Computed values

According to optB88-vdW//r2SCAN+rVV10, the reaction O-H* + RuO4 → O-RuO3(OH)* at a full inhibitor layer of (dimethylamino)trimethylsilane (bound by SiMe3(NMe2) + H* → SiC3H9* + C2H7N; 2.8 per nm²) on a-SiO2 slab with 4.1 surface OH per nm² (lateral cell area: 1.45 nm²) (remark: not checked against measurements; one patch of a glass that a learned potential made; the slab has a lower form) has a ΔE_TS (vs. separated reactants) of 1.47 eV, an E_TS − E_IS, with the adsorbed state as initial state (IS) of 1.90 eV, a ΔE_TS = E_TS(with inhibitor) − E_TS(without inhibitor), best site on each surface of 0.94 eV and a reaction energy to the adsorbed products, relative to the separated reactants of 1.28 eV.
At the HSE06-D3(BJ)//r2SCAN+rVV10 level, the reaction Mo(MeCp)(CO)2(NO) → Mo(MeCp)(CO)(NO)* + CO (Mo(MeCp)(CO)2(NO) = dicarbonyl(methylcyclopentadienyl)(nitrosyl)molybdenum) at a full inhibitor layer of acetic acid (bound by AcOH + OH* → C2H3O2* + H2O; 5.4 per nm²), less one molecule per cell, on amorphous Al2O3 with 7.2 OH per nm² (1.11 nm² cell) (remark: not checked against measurements; one patch of a glass that a learned potential made; the reference layer relaxed to a lower form; the slab has a lower form) shows a ΔE_TS (vs. separated reactants) of 2.25 eV, an E_TS − E_IS, with the adsorbed state as initial state (IS) of 3.22 eV, a ΔE_TS = E_TS(with inhibitor) − E_TS(without inhibitor), best site on each surface of 2.13 eV, a reaction energy to the adsorbed products, relative to the separated reactants of 1.10 eV and a reaction energy from the separated reactants to the separated products of 1.29 eV.